DFT results

With harmonic transition-state theory on RPBE//rev-vdW-DF2, we obtain for the elementary step cyclo[CH2CH2CH2CH2CH2CH2CHCH]* → cyclo[CH2CH2CH2CHCH2CH2CHCH]* + H* on the Ir(100) surface a base-10 logarithm of the forward reaction rate constant in s⁻¹ at 200 °C of 1.1, a base-10 logarithm of the forward reaction rate constant in s⁻¹ at 300 °C of 3.0, a base-10 logarithm of the forward reaction rate constant in s⁻¹ at 400 °C of 4.4, a log10 of the reverse rate constant in s⁻¹ at 300 °C, per site at unit coverages of 6.3 and a log10 of the reactive sticking coefficient at 300 °C of -10.0.